Calculated properties

compound & symmetry & system & method & remark & result \\
\hline
(0001) SnTe2 surface & P-3m1, trigonal & - & rev-vdW-DF2 & - & E_vac − EF 5.2 eV \\
Sr2CoGeO6 & P4/mmm & - & r²SCAN & - & max. atomic moment 1.99 Bohr magnetons; saturation magnetic polarisation Js 0.00 T; magnitude of the spin polarisation of the Fermi-level density of states 0.00 %; magnetic energy difference ΔE = E_other − EFM (lowest-energy other order) -5 meV per magnetic atom \\
InAsS4 & I-4, tetragonal & - & HSE06+D3 & - & mean atomic volume 24 Å^3/atom \\
(01-12) Cu6Mg3As4S12 surface & R3, rhombohedral & - & r²SCAN & may be polar & surface energy 0.4 J/m^2 \\
Hf6IrGa2 & I4/mcm & neutral Ga vacancy, Ga-rich & r²SCAN & - & formation energy E_f 2.6 eV \\
NbMnCo & Imma, orthorhombic & - & r²SCAN & - & density ρ 8.57 g cm⁻³; energy relative to the most stable decomposition products 101 meV atom⁻¹; cohesive energy of the solid 4.87 eV atom⁻¹; D(EF) 0.99 per eV per atom \\
GdFe15InSi15O48 & P1, triclinic & - & r²SCAN+U & the magnetic order is undecided & saturation magnetic polarisation Js 0.25 T; magnetic energy difference ΔE = E_other − EFM (lowest-energy other order) -11 meV per magnetic atom \\
Fe2VAl & P-3m1, trigonal & - & r²SCAN & - & net magnetic moment μ 0.0 μ_B/atom \\
RbCr3O5 & P21/m & - & r²SCAN & - & G-modulus 68 GPa; modulus of elasticity in tension 171 GPa \\
Ca17CuMo5ReO36 & P1, triclinic & - & r²SCAN & - & mean atomic volume 14 Å^3/atom \\
Mo2O4(AsO4)F & P-421m, tetragonal & - & HSE06+D3 & - & mean atomic volume 12 Å^3/atom \\
(111) NiPt surface & Fd-3m, cubic & - & PET-MAD, on structures that it relaxed and DFT didn't & on the Ni3Pt side of (111), O next to Ni, H to Pt & activation energy for dissociative chemisorption of H2O(g) (ML potential energies and geometries) 0.05 eV; ΔE‡(H2O* dissociation, MLIP//MLIP) 0.69 eV; transition-state energy for H2O dissociation (MLIP energies and geometries) 0.05 eV; MLIP energy of adjacent coadsorbed H2O fragments (MLIP-relaxed structures) -1.01 eV \\
ScTiO3 & Pnma, orthorhombic & - & r²SCAN & - & net magnetic moment μ 0.2 μ_B/atom \\
KSrY(BO3)2 & R3m, rhombohedral & - & r²SCAN+U ΔSCF, scaled to measurement & - & estimated energy of the first Ce³⁺ 4f–5d absorption band 3.52 eV \\
PtMo2O8 & P213, cubic & - & HSE & - & ΔHf -1.5 eV atom⁻¹ \\
CaScHf2ON3 & P4/nmm, tetragonal & - & GGA-PBEsol & - & net magnetic moment μ 0.0 μ_B/atom \\